Calculated properties

DFT (PBEsol) gives a film with its surfaces parallel to the (100) planes of Pt2Pd3 (~8 Å thick ({211} of the parent cubic lattice), outermost Pd replaced by Ru) a net spin moment of 0.35 Bohr magnetons per atom.
PBE+D3(BJ) gives a sheet of SnNbVS6 (Cm) (1 layer) a net spin moment of 0.13 Bohr magnetons per atom.
DFT (PBEsol) predicts that the (010) surface of VTiO4 (Cmmm) (6.5 Å film) has a net spin moment of 0.17 Bohr magnetons per atom.
DFT (PBEsol) gives a (0 1 0) slab of orthorhombic Fe3Ni (Cmmm, orthorhombic) (d_slab = 5.8 Å) a net spin moment of 2.21 Bohr magnetons per atom.
DFT (PBE) predicts that NbCoNiSi2 (I-4m2) has a net spin moment of 0.04 Bohr magnetons per atom.
DFT (PBEsol) gives a (1 0 0) slab of tetragonal BaCoNiAs2 (I-4m2, tetragonal) (d_slab = 4.0 Å) a net spin moment of 0.19 Bohr magnetons per atom.
rVV10 predicts that trigonal TaVSn2S6TeSe (P3m1, trigonal) has a net spin moment of 0.10 Bohr magnetons per atom.
DFT-LDA gives rhombohedral Mn2SbPSe6 (R3, rhombohedral) a net spin moment of 0.79 Bohr magnetons per atom.
DFT (PBE) gives monoclinic Li4Mn3FeAs4O16 (Pm, monoclinic) (remark: not the ground state) a net spin moment of 0.68 Bohr magnetons per atom.
DFT (PBEsol) predicts that a (1 1 0) slab of tetragonal FeCoO2 (P4/mmm, tetragonal) (d_slab = 6.3 Å) (remark: not the ground state) has a net spin moment of 1.72 Bohr magnetons per atom.
DFT (PBE) gives the (110) surface of Fe3Si (Fm-3m) (7.9 Å film) a net spin moment of 1.49 Bohr magnetons per atom.
r2SCAN meta-GGA gives the (001) surface of ε-FeSi (P213) (8.8 Å film) a net spin moment of 0.76 Bohr magnetons per atom.